Calculated properties

Task: estimate the r2SCAN+rVV10 result for a surface Mo atom (bonded to H and 10 Mo, and to C of the adsorbate; level with the adsorbate-free surface's top heavy atom; one of 2 alike) beside intact adsorbed (2,4-dimethylpentadienyl)(ethylcyclopentadienyl)ruthenium on pristine molybdenum (110) substrate (adsorbate coverage of 0.89 per nm²) (remark: partly dissociated, with a bond stretched by over 18%).
Answer: d(Mo–H) 2.12 angstrom, smallest bond length d(Mo–Mo) 2.65 angstrom, Mo-Mo bond length (max) 3.17 angstrom and d(Mo–C_ads) 2.45 angstrom

Task: estimate the LDA on r2SCAN+rVV10 geometries result for a free-standing Hf$_{0.5}$Zr$_{0.5}$O$_{2}$ slab (parent phase: tetragonal P42/nmc, orientation: (001), cation layers: 5) (clean slab, Hf and Zr on alternating planes, indexed to a 3.6 × 3.6 × 5.2 Å bulk cell) (remark: not checked against measurements; it may have no barrier to the lower form; only metastable).
Answer: specific surface energy (mean of both faces) 1.70 J m⁻², energy above the bulk monoclinic (P21/c) polymorph 626.8 meV per cation and magnitude of the vacuum-level offset between the two faces 0.01 eV

Task: estimate the CCSD(T) with measured sublimation enthalpies and rev-vdW-DF2's formation energy of the solid result for the reaction ScCp3(g) + 6 [AlH(CH3)2]2(g) → Al3Sc(s) + 3 AlCp(g) + 6 Al(CH3)3(g) + 3 H2(g) + 6 CH4(g).
Answer: reaction enthalpy at 298 K 4.20 eV

Q: What does rev-vdW-DF2//r2SCAN+rVV10 give for the etch step (*Si)2SiF2 + Br(g) → (*Si)SiBrF2 + *Si• (Br• breaking the Si-Si back bond; once the site has reacted with 1 F2) on Si(100) 2×1 with both atoms of every dimer bearing one F (1.18 nm² surface cell) (remark: not checked against measurements; without the halogen atom's spin-orbit coupling)?
A: The reaction energy from the separated reactants to the product, at the best site found is -1.45 eV.